A Zn atom (bonded to 4 O at 1.89 to 2.04 Å) in amorphous InGaZnO4 generated with a cooling rate of 3 K/ps (sample 5, generated by quenching, no defect introduced) was studied in HSE06 on r²SCAN geometries (remark: such values missed their lab check; a learned potential made the glass), where its C_Q (e²qQ/h) of ⁶⁷Zn equals 17.9 MHz.